DFT results

YAlN2 [P3m1] by GGA-PBE → CBM effective mass 0.24 m_0
Ge3In2O6 [I4/mmm] by r²SCAN → CBM effective mass 0.72 m_0
Na2MoO4 (sodium molybdate) [Fd-3m] by r²SCAN → CBM effective mass 4.83 m_0
O3-nickel dioxide, +2.4% (0001) biaxial strain, out-of-plane dimension fixed by PBE+D3(BJ) → CBM effective mass 1.06 m_0
pyrophanite (manganese(II) titanate), (0001) in-plane biaxial strain of -4.5% by r²SCAN (remark: doubtful) → CBM effective mass 2.33 m_0
Cs2AlGaS4 [C2] by r²SCAN → CBM effective mass 0.39 m_0
ZrHf3O8 [C222], (010) in-plane biaxial strain of -1% by GGA-PBEsol → CBM effective mass 0.62 m_0
LuYAl2O6 [P4/mmm], in the LaYAl2O6 lattice by optB88-vdW → CBM effective mass 0.48 m_0
WSeS (tungsten sulfoselenide) [P-3m1] by r²SCAN → CBM effective mass 0.44 m_0
beta-TaNO, +1% [100] uniaxial strain by GGA-PBE → CBM effective mass 0.93 m_0
Zn4SeTe3 [R3m] by GGA-PBE → CBM effective mass 0.07 m_0
InBN2 [P-4m2] by LAK → CBM effective mass 0.19 m_0
Ga3PAs2 [P3m1], in the Al3PAs2 lattice by LDA → CBM effective mass 0.05 m_0
ScGe2NbO6 [Amm2] by r²SCAN (remark: doubtful) → CBM effective mass 1.12 m_0
h-boron nitride, +1.6% [11-20] uniaxial strain by SCAN → CBM effective mass 0.53 m_0
InGa5Al2N8 [I-4m2] by GLLB-SC → CBM effective mass 0.21 m_0